3R-YCuO₂ by r²SCAN => ρ 5.00 g/cm³, energy relative to competing phases 21 meV atom⁻¹, cohesive energy 6.02 eV/atom
Tl2PtBr4 (space group P4/mmm) by rev-vdW-DF2 => ρ 6.46 g/cm³, energy relative to competing phases 53 meV atom⁻¹